Computed values

Calculations on Ba3NiO4 [Pnnm] with HSE yield a total magnetic moment per atom of 0.25 μ_B/atom. With r²SCAN, we obtain for HfPdH [P4/nmm] a total magnetic moment per atom of 0.00 μ_B/atom. With r²SCAN, we obtain for V3WIr4 [Cmmm] (remark: the magnetic order is undecided) a total magnetic moment per atom of 0.09 μ_B/atom. With r²SCAN, we obtain for Li2GeN2 [P2_1/c] a total magnetic moment per atom of 0.00 μ_B/atom. Calculations on Mg2Ga2Te5 [P-3m1] with r2SCAN+rVV10 yield a total magnetic moment per atom of 0.00 μ_B/atom. With optB86b-vdW, we obtain for Ga2BiSb [I-42d] a total magnetic moment per atom of 0.00 μ_B/atom. With r2SCAN+rVV10, we obtain for CuGaSnSe4 [I-4] a total magnetic moment per atom of 0.00 μ_B/atom. With r²SCAN, we obtain for Ti2ZnAl [P4/mmm] (remark: the magnetic order is undecided) a total magnetic moment per atom of 0.49 μ_B/atom. With r2SCAN+rVV10, we obtain for tsumoite (BiTe) a total magnetic moment per atom of 0.00 μ_B/atom. With r²SCAN, we obtain for Sr2O(CN2) [C2/c] a total magnetic moment per atom of 0.00 μ_B/atom. Calculations on CeCo4B4 [P4_2/nmc] with r²SCAN yield a total magnetic moment per atom of 0.00 μ_B/atom. Calculations on Ca2Si2AsP3 [Cmm2] with r²SCAN yield a total magnetic moment per atom of 0.00 μ_B/atom. With r²SCAN, we obtain for Ba4ZnSi3 [Amm2] a total magnetic moment per atom of 0.00 μ_B/atom. Calculations on high-temperature BaSiO3 with r²SCAN yield a total magnetic moment per atom of 0.00 μ_B/atom. Calculations on Ti2GeC MAX phase [P63/mmc] with r²SCAN yield a total magnetic moment per atom of 0.00 μ_B/atom. With r2SCANh, we obtain for K2PtAs2 [Cmcm] a total magnetic moment per atom of 0.00 μ_B/atom. With r2SCAN+rVV10, we obtain for ScSbTe3 [Pnma] a total magnetic moment per atom of 0.00 μ_B/atom. Calculations on Hg-1212 (Ba2CaCu2HgO6) with r²SCAN yield a total magnetic moment per atom of 0.00 μ_B/atom. With r²SCAN, we obtain for monoclinic Zn3(BO3)2 a total magnetic moment per atom of 0.00 μ_B/atom. Calculations on AgMg2F5 [Cmmm] with HSE yield a total magnetic moment per atom of 0.00 μ_B/atom. With r²SCAN, we obtain for Y2Si3O3N4 [P-42_1m] a total magnetic moment per atom of 0.00 μ_B/atom. With r²SCAN, we obtain for dolomite-type MgSn(BO3)2 a total magnetic moment per atom of 0.00 μ_B/atom. With HSE, we obtain for MgMnO3 [R-3] a total magnetic moment per atom of 0.00 μ_B/atom. Calculations on Mg3NiO4 [Pm-3m] with r2SCAN+U yield a total magnetic moment per atom of 0.00 μ_B/atom. With r²SCAN, we obtain for Fe7Ga [I4/mmm] a total magnetic moment per atom of 2.23 μ_B/atom. With r2SCAN+rVV10, we obtain for Sr2Te3 [P-1] a total magnetic moment per atom of 0.00 μ_B/atom. With r²SCAN, we obtain for Tl2Sr(CO3)2 [R-3m] a total magnetic moment per atom of 0.00 μ_B/atom. Calculations on NaCaCl3 [R-3] with r²SCAN yield a total magnetic moment per atom of 0.00 μ_B/atom. With r²SCAN, we obtain for HfTaP [Pnma] a total magnetic moment per atom of 0.00 μ_B/atom. Calculations on LiH3As2O7 [C2/m] with r²SCAN yield a total magnetic moment per atom of 0.00 μ_B/atom. With r²SCAN, we obtain for Be2Sn2As3P [C2] a total magnetic moment per atom of 0.00 μ_B/atom. Calculations on CaAg2Te2 [P-3m1] with r²SCAN yield a total magnetic moment per atom of 0.00 μ_B/atom.